C15 ZrV<sub>2</sub> (No. 227) by r2SCAN meta-GGA (remark: doubtful) → DOS near E<sub>F</sub> (about ±0.4 eV) 1.810 states/eV per atom
Rh<sub>3</sub>Si<sub>2</sub> (No. 164), Co<sub>Rh</sub> defect (12-fold site), 1 out of 18 by r2SCAN meta-GGA → DOS near E<sub>F</sub> (about ±0.4 eV) 0.232 states/eV per atom
CuCrSe<sub>2</sub> (No. 160), neutral V<sub>Se</sub> defect (6-fold site), 28-atom simulation cell by SCAN → DOS near E<sub>F</sub> (about ±0.4 eV) 0.062 states/eV per atom, electron spin polarization in an energy window around E<sub>F</sub> 88.35 %, total spin magnetic moment of the cell 21 μB, largest on-site spin moment 3.094 μB
Ti<sub>2</sub>AgAl<sub>5</sub> (No. 3) by r2SCAN meta-GGA → DOS near E<sub>F</sub> (about ±0.4 eV) 0.612 states/eV per atom
Na<sub>2</sub>Ti<sub>2</sub>Sb<sub>2</sub>O (No. 139), Li<sub>Na</sub> defect, 1 out of 10 by r2SCAN+rVV10 → DOS near E<sub>F</sub> (about ±0.4 eV) 0.442 states/eV per atom
NiAs-type NiSb, Sn<sub>Sb</sub> defect, 1 out of 16 by DFT (PBEsol) → DOS near E<sub>F</sub> (about ±0.4 eV) 0.513 states/eV per atom
Ti2HfCN2 (Imm2), neutral Ti vacancy (site 2 of 2), 30-atom cell by r2SCAN meta-GGA → DOS near E<sub>F</sub> (about ±0.4 eV) 0.268 states/eV per atom
ordered W<sub>0.5</sub>Mo<sub>0.5</sub>Si<sub>2</sub> (No. 65), neutral V<sub>Si</sub> defect (next to 3 Mo, 5 Si and 2 W), 36-atom simulation cell by DFT (PBE) → DOS near E<sub>F</sub> (about ±0.4 eV) 0.310 states/eV per atom
hcp Mg by r2SCAN meta-GGA (remark: doubtful) → DOS near E<sub>F</sub> (about ±0.4 eV) 0.340 states/eV per atom
Ba<sub>2</sub>MnFeO<sub>6</sub> (No. 123), F<sub>O</sub> defect (next to 2 Mn), doped with 8.33% fluorine by DFT (PBE) → DOS near E<sub>F</sub> (about ±0.4 eV) 0.276 states/eV per atom, electron spin polarization in an energy window around E<sub>F</sub> 29.22 %, total spin magnetic moment of the cell 14.46 μB, largest on-site spin moment 3.092 μB
α-SnO, Ga<sub>Sn</sub> defect, 1 out of 16 by r2SCAN+rVV10 → DOS near E<sub>F</sub> (about ±0.4 eV) 0.085 states/eV per atom
Hf<sub>4</sub>CN<sub>3</sub> (No. 65), Ta<sub>Hf</sub> defect (next to 2 C and 4 N), 1 out of 16 by r2SCAN meta-GGA → DOS near E<sub>F</sub> (about ±0.4 eV) 0.246 states/eV per atom
LiHg<sub>3</sub> (No. 194), (0001) biaxial strain, ε<sub>∥</sub> = +1.2% by PBE+rVV10L → DOS near E<sub>F</sub> (about ±0.4 eV) 0.290 states/eV per atom
TiTaW2 (Pmmm), Hf substituting for Ta, 1 in 8 by DFT (PBE) → DOS near E<sub>F</sub> (about ±0.4 eV) 1.058 states/eV per atom
HfTi3N4 (Pm-3m), neutral Ti-on-Hf antisite, 32-atom cell by r2SCAN meta-GGA → DOS near E<sub>F</sub> (about ±0.4 eV) 0.408 states/eV per atom
Zr<sub>2</sub>Nb<sub>3</sub>SiCN<sub>3</sub> (No. 8), neutral V<sub>Nb</sub> defect (6-fold site), 30-atom simulation cell by r2SCAN meta-GGA → DOS near E<sub>F</sub> (about ±0.4 eV) 0.362 states/eV per atom
IrCo2 (P-3m1) by DFT (PBE) (remark: not the ground state) → DOS near E<sub>F</sub> (about ±0.4 eV) 1.311 states/eV per atom, electron spin polarization in an energy window around E<sub>F</sub> -23.48 %, largest on-site spin moment 1.631 μB
Ti<sub>2</sub>WMoS<sub>8</sub> (No. 25) by TPSS (remark: doubtful: the average over energy may be far from the value at the Fermi level itself, and can even change the other way) → DOS near E<sub>F</sub> (about ±0.4 eV) 0.514 states/eV per atom
L12 YAl<sub>3</sub>, Pb<sub>Al</sub> defect, 1 out of 24 by DFT (PBEsol) → DOS near E<sub>F</sub> (about ±0.4 eV) 0.335 states/eV per atom
ordered TiGe<sub>0.5</sub>Si<sub>1.5</sub> (No. 21), neutral Ge<sub>Ti</sub> defect (site 1 of 3), 24-atom simulation cell by DFT (PBEsol) → DOS near E<sub>F</sub> (about ±0.4 eV) 0.395 states/eV per atom
Si4Ge3Sn (P3m1), neutral Ge-on-Si antisite (next to 1 Ge and 3 Sn), 32-atom cell by DFT (PBEsol) → DOS near E<sub>F</sub> (about ±0.4 eV) 0.087 states/eV per atom
WO<sub>2</sub> (No. 63), neutral V<sub>W</sub> defect, 24-atom simulation cell by DFT (PBEsol) → DOS near E<sub>F</sub> (about ±0.4 eV) 0.828 states/eV per atom
NiSbS (P213), neutral S vacancy, 24-atom cell by DFT-LDA → DOS near E<sub>F</sub> (about ±0.4 eV) 0.481 states/eV per atom
CoNiSi<sub>4</sub> (No. 166), Sn<sub>Si</sub> defect (10-fold site), 1 out of 16 by LAK → DOS near E<sub>F</sub> (about ±0.4 eV) 0.168 states/eV per atom